First-principles data

amorphous oxide of In and Ga in the atomic ratio 1:5, O atom (bonded to 1 In and 2 Ga at 1.84 to 2.14 Å), quenched sample no. 8, free of defects by r2SCAN with semicore states (remark: such values missed their lab check; a learned potential made the glass) → ¹⁷O QCC (C_Q) 5.35 MHz
amorphous InGaZnO4 (cooled at 270 K/ps), O atom (bonded to 2 Ga and 1 Zn; 3.80 Å from the defect) at interstitial H (charge +1; as a hydroxyl; nearest metals Zn at 2.3 Å, Zn at 2.5 Å, Ga at 2.7 Å, Ga at 3.0 Å and In at 3.0 Å) by HSE06 on r2SCAN geometries (remark: such values missed their lab check; a learned potential made the glass) → ¹⁷O QCC (C_Q) 6.14 MHz
amorphous indium gallium zinc oxide with an atomic ratio of In:Ga:Zn = 1:1:2, O atom (bonded to 2 In and 1 Ga at 1.88 to 2.10 Å), quenched sample no. 8, free of defects by LAK on r2SCAN geometries (remark: such values missed their lab check; a learned potential made the glass) → ¹⁷O QCC (C_Q) 3.59 MHz
amorphous Ga-Zn oxide (Ga:Zn = 1:5), O atom (bonded to 4 Zn; 3.49 Å from the defect) at an O vacancy (charge +2; the missing O was bonded to 4 Zn; nearest metals Zn at 2.1 Å, Zn at 2.4 Å, Zn at 2.6 Å, Zn at 3.0 Å and Ga at 3.2 Å) by LAK on r2SCAN geometries (remark: such values missed their lab check; a learned potential made the glass; includes a lasting rearrangement of the glass) → ¹⁷O QCC (C_Q) 2.99 MHz
amorphous indium gallium zinc oxide with an atomic ratio of In:Ga:Zn = 1:2:1, O atom (bonded to 1 In and 2 Ga; 3.62 Å from the defect) at an O vacancy (charge 0; the missing O was bonded to 1 In, 1 Ga and 1 Zn; nearest metals Ga at 1.7 Å, Zn at 1.7 Å, In at 2.9 Å, Ga at 3.1 Å and Ga at 3.2 Å) by HSE06 on r2SCAN geometries (remark: such values missed their lab check; a learned potential made the glass; includes a lasting rearrangement of the glass) → ¹⁷O QCC (C_Q) 5.23 MHz
amorphous indium gallium zinc oxide with an atomic ratio of In:Ga:Zn = 1:4:1, O atom (bonded to 3 Ga; to 3 Ga and 1 Zn without the defect; 1.74 Å from the defect) at interstitial H (charge +1; as a hydroxyl; nearest metals Zn at 2.5 Å, Ga at 2.6 Å, In at 2.6 Å, Ga at 2.8 Å and Ga at 2.8 Å) by HSE06 on r2SCAN geometries (remark: such values missed their lab check; a learned potential made the glass; includes a lasting rearrangement of the glass) → ¹⁷O QCC (C_Q) -4.06 MHz
amorphous In-Ga-Zn oxide (In:Ga:Zn = 3:2:1), O atom (bonded to 2 In and 1 Ga at 1.91 to 2.17 Å), defect-free, quenched sample 5 by LAK on r2SCAN geometries (remark: such values missed their lab check; a learned potential made the glass) → ¹⁷O QCC (C_Q) 2.00 MHz
amorphous In-Zn oxide (In:Zn = 2:1), O atom (bonded to 1 In and 3 Zn; 3.44 Å from the defect) at an O vacancy (charge +2; the missing O was bonded to 3 In; nearest metals In at 2.0 Å, In at 2.3 Å, Zn at 3.3 Å, In at 3.3 Å and In at 3.6 Å) by HSE06 on r2SCAN geometries (remark: such values missed their lab check; a learned potential made the glass; the structure isn't a minimum in HSE06; includes a lasting rearrangement of the glass) → ¹⁷O QCC (C_Q) -3.00 MHz
amorphous oxide of Ga and Zn in the atomic ratio 1:1, O atom (bonded to 1 Ga and 2 Zn; to 1 Ga and 3 Zn without the defect; 2.77 Å from the defect) at an O vacancy holding one H (charge +1; as H on metal; the missing O was bonded to 1 Ga and 3 Zn; nearest metals Zn at 1.7 Å, Zn at 2.0 Å, Ga at 2.1 Å, Zn at 2.9 Å and Ga at 3.4 Å) by r2SCAN meta-GGA (remark: such values missed their lab check; a learned potential made the glass) → ¹⁷O QCC (C_Q) 2.95 MHz, quadrupolar asymmetry parameter η_Q 0.68
amorphous indium gallium zinc oxide with an atomic ratio of In:Ga:Zn = 2:1:2, O atom (neighbours Ga at 1.83 Å (which has 4 O), Zn at 1.93 Å (5 O), In at 2.27 Å (6 O); H at 2.24 Å; 2.24 Å from the defect) at an O vacancy with one H 2.9 Å away (charge -1; as H on metal; the missing O was bonded to 2 Ga and 1 Zn; the metals nearest to the vacant site are In at 2.1 Å, In at 2.1 Å, Zn at 2.2 Å, Zn at 3.3 Å and Ga at 3.4 Å) by LAK on r2SCAN geometries (remark: such values missed their lab check; a learned potential made the glass; it may ionize in a larger cell; metals trap two of the electrons, and in HSE06 such forms are almost never as stable as charge +1; includes a lasting rearrangement of the glass) → ¹⁷O QCC (C_Q) 4.81 MHz, quadrupolar asymmetry parameter η_Q 0.14
amorphous In-Ga-Zn oxide (In:Ga:Zn = 3:1:1), O atom (bonded to 3 In and 1 Ga; 2.78 Å from the defect) at an O vacancy with one H 4.0 Å away (charge -1; as H on metal; the missing O was bonded to 2 In and 2 Zn; the metals nearest to the vacant site are Ga at 1.6 Å, In at 1.6 Å, Zn at 2.1 Å, Ga at 3.2 Å and Zn at 3.4 Å) by HSE06 on r2SCAN geometries (remark: such values missed their lab check; a learned potential made the glass; it may ionize in a larger cell; metals trap two of the electrons, and in HSE06 such forms are almost never as stable as charge +1; the sign means little, as η is near 1) → ¹⁷O QCC (C_Q) 1.28 MHz
amorphous indium gallium zinc oxide with an atomic ratio of In:Ga:Zn = 1:3:2, O atom (bonded to 2 Ga and 2 Zn; 3.53 Å from the defect) at interstitial H (charge -1; as a hydroxyl; nearest metals Ga at 2.4 Å, Zn at 2.5 Å, In at 2.6 Å, Zn at 2.8 Å and Zn at 2.8 Å) by LAK on r2SCAN geometries (remark: such values missed their lab check; a learned potential made the glass; metals trap two of the electrons, and in HSE06 such forms are almost never as stable as charge +1) → ¹⁷O QCC (C_Q) 2.67 MHz
amorphous oxide of Ga and Zn in the atomic ratio 2:1, O atom (bonded to 1 Ga and 2 Zn; 3.98 Å from the defect) at an O vacancy holding two H (charge +2; as one H on metal and a hydroxyl; the missing O was bonded to 2 Ga and 2 Zn; nearest metals Ga at 1.9 Å, Zn at 1.9 Å, Ga at 2.4 Å, Zn at 2.5 Å and Zn at 3.3 Å) by LAK on r2SCAN geometries (remark: such values missed their lab check; a learned potential made the glass) → ¹⁷O QCC (C_Q) -3.09 MHz
amorphous oxide of In and Zn in the atomic ratio 1:2, O atom (bonded to 2 In and 2 Zn at 1.96 to 2.16 Å), quenched sample no. 3, free of defects by LAK on r2SCAN geometries (remark: such values missed their lab check; a learned potential made the glass) → ¹⁷O QCC (C_Q) 1.71 MHz
amorphous oxide of Ga and Zn in the atomic ratio 5:1, O atom (bonded to 3 Ga; 2.64 Å from the defect) (the lower in coupling of 2 such) at an O vacancy with one H 4.0 Å away (charge +1; as H on metal; the missing O was bonded to 3 Ga; the metals nearest to the vacant site are Ga at 1.7 Å, Ga at 2.1 Å, Ga at 2.4 Å, Ga at 3.0 Å and Ga at 3.4 Å) by LAK on r2SCAN geometries (remark: such values missed their lab check; a learned potential made the glass; includes a lasting rearrangement of the glass) → ¹⁷O QCC (C_Q) 4.51 MHz
amorphous oxide of In and Ga in the atomic ratio 1:2, O atom (bonded to 3 Ga; 3.70 Å from the defect) at interstitial H (charge -1; as a hydroxyl; nearest metals Ga at 2.4 Å, Ga at 2.6 Å, In at 2.6 Å, Ga at 2.7 Å and In at 3.0 Å) by LAK on r2SCAN geometries (remark: such values missed their lab check; a learned potential made the glass; metals trap two of the electrons, and in HSE06 such forms are almost never as stable as charge +1) → ¹⁷O QCC (C_Q) 5.78 MHz
amorphous In2O3 (a-In2O3), O atom (bonded to 3 In; 3.37 Å from the defect) at an O vacancy (charge 0; the missing O was bonded to 4 In; nearest metals In at 2.0 Å, In at 2.1 Å, In at 2.3 Å, In at 2.8 Å and In at 3.4 Å) by HSE06 on r2SCAN geometries (remark: such values missed their lab check; a learned potential made the glass; the structure isn't a minimum in HSE06; it may ionize in a larger cell) → ¹⁷O QCC (C_Q) 3.85 MHz
amorphous In-Ga oxide (In:Ga = 1:1), O atom (bonded to 1 In and 2 Ga; 2.56 Å from the defect) at an O vacancy with one H 4.3 Å away (charge -1; as H on metal; the missing O was bonded to 1 In and 2 Ga; the metals nearest to the vacant site are Ga at 1.6 Å, Ga at 1.7 Å, In at 1.8 Å, Ga at 2.7 Å and Ga at 4.2 Å) by r2SCAN meta-GGA (remark: such values missed their lab check; a learned potential made the glass; metals trap two of the electrons, and in HSE06 such forms are almost never as stable as charge +1) → ¹⁷O QCC (C_Q) 6.18 MHz, quadrupolar asymmetry parameter η_Q 0.15
amorphous In-Zn oxide (In:Zn = 1:3), O atom (bonded to 1 In and 3 Zn; 3.01 Å from the defect) at an O vacancy holding one H (charge +1; as H on metal; the missing O was bonded to 4 Zn; nearest metals Zn at 1.9 Å, Zn at 2.0 Å, Zn at 2.1 Å, Zn at 2.7 Å and Zn at 3.4 Å) by HSE06 on r2SCAN geometries (remark: such values missed their lab check; a learned potential made the glass) → ¹⁷O QCC (C_Q) -2.02 MHz
amorphous In-Ga-Zn oxide (In:Ga:Zn = 2:1:3), O atom (bonded to 1 In and 3 Zn; 3.45 Å from the defect) at interstitial H (charge +1; as a hydroxyl; nearest metals Ga at 2.4 Å, In at 2.5 Å, Zn at 2.6 Å, Zn at 2.7 Å and In at 3.2 Å) by r2SCAN meta-GGA (remark: such values missed their lab check; a learned potential made the glass; includes a lasting rearrangement of the glass) → ¹⁷O QCC (C_Q) 2.92 MHz, quadrupolar asymmetry parameter η_Q 0.86
amorphous Ga2O3 (a-Ga2O3), O atom (bonded to 3 Ga; 2.66 Å from the defect) (the higher in coupling of 2 such) at an O vacancy holding one H (charge -1; as H on metal; the missing O was bonded to 3 Ga; nearest metals Ga at 1.5 Å, Ga at 1.8 Å, Ga at 2.2 Å, Ga at 3.3 Å and Ga at 3.4 Å) by LAK on r2SCAN geometries (remark: such values missed their lab check; a learned potential made the glass; metals trap two of the electrons) → ¹⁷O QCC (C_Q) 6.37 MHz
amorphous indium gallium zinc oxide with an atomic ratio of In:Ga:Zn = 4:2:3, O atom (bonded to 2 Ga and 1 Zn; to 2 Ga and 2 Zn without the defect; 3.12 Å from the defect) at an O vacancy holding one H (charge -1; as H on metal; the missing O was bonded to 1 In, 1 Ga and 2 Zn; nearest metals Ga at 1.7 Å, Zn at 1.9 Å, Zn at 1.9 Å, In at 2.6 Å and Ga at 3.2 Å) by r2SCAN meta-GGA (remark: such values missed their lab check; a learned potential made the glass; metals trap two of the electrons, and in HSE06 such forms are almost never as stable as charge +1) → ¹⁷O QCC (C_Q) 2.52 MHz, quadrupolar asymmetry parameter η_Q 0.53
amorphous oxide of In and Zn in the atomic ratio 1:1, O atom (bonded to 2 In and 2 Zn; 3.72 Å from the defect) at an O vacancy with one H 4.1 Å away (charge -1; as H on metal; the missing O was bonded to 2 In and 2 Zn; the metals nearest to the vacant site are Zn at 1.6 Å, In at 1.8 Å, In at 2.5 Å, In at 3.1 Å and Zn at 3.3 Å) by r2SCAN meta-GGA (remark: such values missed their lab check; a learned potential made the glass; metals trap two of the electrons, and in HSE06 such forms are almost never as stable as charge +1) → ¹⁷O QCC (C_Q) 2.86 MHz, quadrupolar asymmetry parameter η_Q 0.20
amorphous In-Ga oxide (In:Ga = 2:1), O atom (bonded to 1 In and 2 Ga; 3.32 Å from the defect) at interstitial H (charge -1; as H on metal; nearest metals Ga at 1.6 Å, In at 2.5 Å, In at 2.8 Å, In at 3.0 Å and Ga at 3.2 Å) by r2SCAN meta-GGA (remark: such values missed their lab check; a learned potential made the glass; usually not the lowest form at this charge) → ¹⁷O QCC (C_Q) 5.21 MHz, quadrupolar asymmetry parameter η_Q 0.41
amorphous indium gallium zinc oxide with an atomic ratio of In:Ga:Zn = 2:3:1, O atom (bonded to 1 In, 2 Ga and 1 Zn at 1.87 to 2.20 Å), quenched sample no. 8, free of defects by r2SCAN with semicore states (remark: such values missed their lab check; a learned potential made the glass) → ¹⁷O QCC (C_Q) 3.16 MHz
amorphous oxide of In and Zn in the atomic ratio 5:1, O atom (bonded to 4 In; 2.50 Å from the defect) at an O vacancy with one H 2.8 Å away (charge -1; as H on metal; the missing O was bonded to 3 In; the metals nearest to the vacant site are In at 1.5 Å, In at 1.9 Å, In at 2.3 Å, In at 2.8 Å and In at 3.4 Å) by HSE06 on r2SCAN geometries (remark: such values missed their lab check; a learned potential made the glass; metals trap two of the electrons, and in HSE06 such forms are almost never as stable as charge +1) → ¹⁷O QCC (C_Q) -1.98 MHz
amorphous indium gallium zinc oxide with an atomic ratio of In:Ga:Zn = 4:1:1, O atom (bonded to 1 In, 2 Ga and 1 Zn; 3.05 Å from the defect) at an O vacancy with one H 3.5 Å away (charge -1; as H on metal; the missing O was bonded to 2 In and 1 Ga; the metals nearest to the vacant site are In at 1.7 Å, In at 1.8 Å, In at 2.1 Å, In at 3.0 Å and In at 3.6 Å) by r2SCAN meta-GGA (remark: such values missed their lab check; a learned potential made the glass; it may ionize in a larger cell; metals trap two of the electrons, and in HSE06 such forms are almost never as stable as charge +1) → ¹⁷O QCC (C_Q) 4.54 MHz, quadrupolar asymmetry parameter η_Q 0.21
amorphous oxide of In and Ga in the atomic ratio 3:1, O atom (bonded to 3 In and 1 Ga; 3.44 Å from the defect) at an O vacancy (charge +2; the missing O was bonded to 3 In and 1 Ga; nearest metals In at 2.1 Å, Ga at 2.4 Å, In at 2.5 Å, In at 2.7 Å and Ga at 3.3 Å) by r2SCAN meta-GGA (remark: such values missed their lab check; a learned potential made the glass) → ¹⁷O QCC (C_Q) 3.47 MHz, quadrupolar asymmetry parameter η_Q 0.58
amorphous In-Zn oxide (In:Zn = 1:5), O atom (bonded to 1 In and 3 Zn; 2.97 Å from the defect) at an O vacancy with one H 4.0 Å away (charge -1; as H on metal; the missing O was bonded to 4 Zn; the metals nearest to the vacant site are In at 1.9 Å, Zn at 2.0 Å, Zn at 2.0 Å, Zn at 2.0 Å and In at 3.2 Å) by HSE06 on r2SCAN geometries (remark: such values missed their lab check; a learned potential made the glass; it may ionize in a larger cell; metals trap two of the electrons, and in HSE06 such forms are almost never as stable as charge +1) → ¹⁷O QCC (C_Q) -3.30 MHz
amorphous indium gallium zinc oxide with an atomic ratio of In:Ga:Zn = 3:1:2, O atom (bonded to 1 In, 1 Ga and 2 Zn; 3.97 Å from the defect) at an O vacancy with one H 3.6 Å away (charge -1; as H on metal; the missing O was bonded to 3 In and 1 Ga; the metals nearest to the vacant site are Zn at 1.5 Å, Ga at 1.6 Å, In at 2.5 Å, Zn at 2.8 Å and Zn at 3.5 Å) by LAK on r2SCAN geometries (remark: such values missed their lab check; a learned potential made the glass; it may ionize in a larger cell; metals trap two of the electrons, and in HSE06 such forms are almost never as stable as charge +1) → ¹⁷O QCC (C_Q) -2.80 MHz
amorphous indium gallium zinc oxide with an atomic ratio of In:Ga:Zn = 5:1:6, O atom (bonded to 3 In and 1 Ga at 1.87 to 2.39 Å), quenched sample no. 7, free of defects by r2SCAN with semicore states (remark: such values missed their lab check; a learned potential made the glass) → ¹⁷O QCC (C_Q) 2.72 MHz
amorphous In-Ga-Zn oxide (In:Ga:Zn = 1:3:6), O atom (bonded to 1 In, 1 Ga and 2 Zn; 3.85 Å from the defect) at interstitial H (charge -1; as H on metal; nearest metals Ga at 1.6 Å, Ga at 2.0 Å, Ga at 2.9 Å, In at 3.0 Å and Zn at 3.3 Å) by LAK on r2SCAN geometries (remark: such values missed their lab check; a learned potential made the glass; usually not the lowest form at this charge) → ¹⁷O QCC (C_Q) 2.17 MHz